Simulation summary

| formula | symmetry | theory | remark | net magnetic moment μ [μB per atom] |
|---|---|---|---|---|
| SbO(AsO4) | P212121 | r²SCAN | - | 0.0 |
| CeScCdH7 | P4/nmm | r²SCAN+rVV10 | the magnetic order is undecided | 0.0 |
| cubic barium fluoride | - | r²SCAN | - | 0.0 |
| full-Heusler Sr2AuBi | - | r²SCAN+rVV10 | - | 0.0 |